{"formula": "Ti6Ga2As", "sg": "P-62m", "xc": "r²SCAN", "D(E) averaged from about 0.4 eV below to about 0.4 eV above EF [states/eV per atom]": 0.793}
{"formula": "HfW3N2", "sg": "No. 99", "case": "carbon at the nitrogen position (next to 4 Hf and 2 W), substituted fraction x = 1/8", "xc": "AM05", "D(E) averaged from about 0.4 eV below to about 0.4 eV above EF [states/eV per atom]": 0.352}
{"formula": "Hf2ZrIr9", "sg": "No. 123", "case": "tantalum at the hafnium position, substituted fraction x = 1/4", "xc": "HSEsol", "D(E) averaged from about 0.4 eV below to about 0.4 eV above EF [states/eV per atom]": 0.438}
{"formula": "Sr2MgAl7", "sg": "P-4m2", "case": "Si substituting for Al (site 3 of 5), 1 in 28", "xc": "r²SCAN+rVV10", "D(E) averaged from about 0.4 eV below to about 0.4 eV above EF [states/eV per atom]": 0.242}
{"formula": "Ru2Cu7Al3", "sg": "No. 156", "xc": "r²SCAN", "D(E) averaged from about 0.4 eV below to about 0.4 eV above EF [states/eV per atom]": 0.461}
{"formula": "TiNi2ZnAl4", "sg": "No. 12", "xc": "optB88-vdW", "D(E) averaged from about 0.4 eV below to about 0.4 eV above EF [states/eV per atom]": 0.426}
{"formula": "Sc4InAl", "sg": "No. 38", "xc": "HSE", "D(E) averaged from about 0.4 eV below to about 0.4 eV above EF [states/eV per atom]": 0.877}
{"formula": "HfVPd3Te10", "sg": "P1", "xc": "GGA-PBEsol", "D(E) averaged from about 0.4 eV below to about 0.4 eV above EF [states/eV per atom]": 0.500, "degree of spin polarisation around EF [%]": 15.38, "maximum site-projected spin moment [μB]": 0.870}
{"formula": "HfZr2N3", "sg": "No. 187", "case": "neutral nitrogen vacancy defect (site 3 of 3), 48-site supercell", "xc": "mBEEF", "D(E) averaged from about 0.4 eV below to about 0.4 eV above EF [states/eV per atom]": 0.272}
{"formula": "AuTeH", "sg": "No. 2", "case": "neutral hydrogen vacancy defect, 36-site supercell", "xc": "LDA", "D(E) averaged from about 0.4 eV below to about 0.4 eV above EF [states/eV per atom]": 0.188}
{"formula": "Ta2Ti3Nb4", "sg": "No. 69", "xc": "r²SCAN", "D(E) averaged from about 0.4 eV below to about 0.4 eV above EF [states/eV per atom]": 1.528}
{"formula": "TaNbCN", "sg": "No. 186", "case": "neutral nitrogen vacancy defect, 32-site supercell", "xc": "HSEsol", "D(E) averaged from about 0.4 eV below to about 0.4 eV above EF [states/eV per atom]": 0.248}
{"formula": "Zr8N7", "sg": "No. 12", "xc": "OFR2", "D(E) averaged from about 0.4 eV below to about 0.4 eV above EF [states/eV per atom]": 0.330}
{"formula": "Ni6CuIn5", "sg": "No. 187", "case": "palladium at the nickel position, substituted fraction x = 1/18", "xc": "HSE", "D(E) averaged from about 0.4 eV below to about 0.4 eV above EF [states/eV per atom]": 0.313}
{"formula": "In5Bi", "sg": "No. 155", "case": "neutral indium antisite on the bismuth site, 24-site supercell", "xc": "HSE", "D(E) averaged from about 0.4 eV below to about 0.4 eV above EF [states/eV per atom]": 0.427}
{"formula": "Co3Pd4Ni", "sg": "No. 187", "case": "silver at the palladium position (site 2 of 2), dopant: Ag, 6.25%", "xc": "r²SCAN", "D(E) averaged from about 0.4 eV below to about 0.4 eV above EF [states/eV per atom]": 0.967, "degree of spin polarisation around EF [%]": -67.73, "net spin magnetisation per cell [μB]": 31.22, "maximum site-projected spin moment [μB]": 2.196}
{"formula": "SrTa3O6", "sg": "R3m", "xc": "HSE", "D(E) averaged from about 0.4 eV below to about 0.4 eV above EF [states/eV per atom]": 0.294}
{"formula": "L12 TiPd3", "sg": "No. 221", "case": "silicon at the palladium position, substituted fraction x = 1/24", "xc": "r²SCAN+rVV10", "D(E) averaged from about 0.4 eV below to about 0.4 eV above EF [states/eV per atom]": 0.997}
{"formula": "SrScPt2In", "sg": "I-4m2", "case": "Zr substituting for Sc, 1 in 5", "xc": "HSE", "D(E) averaged from about 0.4 eV below to about 0.4 eV above EF [states/eV per atom]": 0.514}
{"formula": "Ru2P3N", "sg": "No. 6", "xc": "r²SCAN", "D(E) averaged from about 0.4 eV below to about 0.4 eV above EF [states/eV per atom]": 0.162, "E_mix (ref. RuN2 and RuP2, both Pnnm) [meV/atom]": 131.0}
{"formula": "CaYPd5Ge2", "sg": "No. 123", "case": "aluminum at the germanium position, substituted fraction x = 1/8", "xc": "r²SCAN", "D(E) averaged from about 0.4 eV below to about 0.4 eV above EF [states/eV per atom]": 0.460}
{"formula": "MnPd14Ga", "sg": "No. 123", "case": "cadmium at the palladium position (site 2 of 5), substituted fraction x = 1/28", "xc": "v2-sregTM", "D(E) averaged from about 0.4 eV below to about 0.4 eV above EF [states/eV per atom]": 1.020, "degree of spin polarisation around EF [%]": -4.80, "maximum site-projected spin moment [μB]": 3.932}
{"formula": "Ca4IrCu", "sg": "C2/c", "case": "neutral Ca-on-Cu antisite, 24-atom cell", "xc": "r²SCAN", "D(E) averaged from about 0.4 eV below to about 0.4 eV above EF [states/eV per atom]": 0.610}
{"formula": "La2Au6Al", "sg": "No. 164", "xc": "rMS-RPBEl", "D(E) averaged from about 0.4 eV below to about 0.4 eV above EF [states/eV per atom]": 0.445}